Calculated properties

PET-OMAD-S (machine-learned potential) gives a (1 1 0)-oriented surface of ScInN₂ (No. 123) (6.8 Å film) a surface energy per unit area of 1.06 J/m².

DFT-PBE predicts that a (0001)-oriented surface of lithium bismuthide (Li₃Bi) (No. 194) (17.0 Å film) has an electron affinity of 2.37 eV.

DFT-PBEsol predicts that a (111)-cut slab of nickel (Ni) (about 12 Å thick) has a work function φ of 5.19 eV.

DFT-PBEsol predicts that a neutral C vacancy (V_C) in ScTaC₂ (No. 194) (32-atom cell) has an average outward breathing displacement of the defect's nearest neighbours of 0.037 angstrom and a maximum displacement of a host atom from its unrelaxed position of 0.161 angstrom.

PBE+D3(BJ) predicts that the (11-20) surface of CsKBr2 (P-3m1) (4.7 Å film) has a computed min. direct gap of 4.353 eV.

DFT-PBEsol gives a neutral Te vacancy (next to 3 Mn) in a sheet of MnBi2Te4 (under +0.8% of biaxial strain in its plane, 28-atom cell) (remark: doubtful: the moment doesn't fit the electron count, so bands are partly filled on this k-mesh) a total magnetization of the cell of 19.59 Bohr magnetons and a largest local magnetic moment (spin contribution) of 4.037 Bohr magnetons.

DFT-PBE gives a (0001)-oriented surface of Fe₂Ni (No. 164) (9.8 Å film) a mean nearest-neighbour (NN) spacing of 2.392 angstrom, a height difference between the highest and lowest nuclei in the film of 8.787 angstrom and a shortest interatomic distance of 2.319 angstrom.

DFT-PBEsol gives a (001)-cut slab of Zr₂Ag (about 12 Å thick, with Hf for the outermost Zr) a work function φ of 3.93 eV.

MACE-MPA-0 (machine-learned potential) gives a (1 0 0)-oriented surface of Nb₂CrMnP₂ (No. 31) (3.5 Å film) a surface energy per unit area of 2.24 J/m².

r2SCAN+SOC predicts that a neutral Ti vacancy (V_Ti) (site 1 of 3) in HfTi₂N₃ (No. 10) (24-atom cell) has a N(E) within ~0.4 eV of EF of 0.332 states/eV per atom.

In the lab, the (001) surface of KCl (Fm-3m) shows a surface energy of 0.11 J/m² (single crystal, (001) face, 298 K, in air, cleavage). PBE+D3(BJ) predicts that a (0 0 1)-oriented surface of rocksalt potassium chloride (9.3 Å film) (remark: doubtful: it includes the strain energy of another functional's geometry) has a surface energy per unit area of 0.22 J/m².

DFT-PBEsol predicts that a neutral O vacancy (V_O) in GeSiN₂O (No. 4) (30-atom cell, from the pure elements) has an energy of formation of 4.36 eV.

PBE+rVV10L predicts that La₂Y₂ScAl₃O₁₂ (No. 81) (remark: doubtful: it includes the strain energy of another functional's geometry) has an energy relative to the composition-weighted average of LaYAl₂O₆ and LaYSc₂O₆ in their I4̄2m forms of 7.446 meV per atom.

DFT-r2SCAN predicts that a neutral N vacancy (V_N) (site 1 of 8) in SiGe₅N₈ (No. 6) (28-atom cell) has a total magnetization of the cell of 1 Bohr magnetons and a largest local magnetic moment (spin contribution) of 0.197 Bohr magnetons.

DFT-PBE gives Ge₃Si₃N₈ (No. 159) a C13 of 106.0 GPa, a C33 of 374.4 GPa and a C44 of 106.8 GPa.

AM05 gives substitutional Sn on the Ga site (Sn_Ga) in InGaN₂ (No. 156) (1 in 9) (remark: doubtful: it includes the strain energy of another functional's geometry) a substitutional energy of 1.59 eV.